Simulation summary

1. Ca4ScGaAl2O10 [P21/c]: HSE06 computed band gap 4.68 eV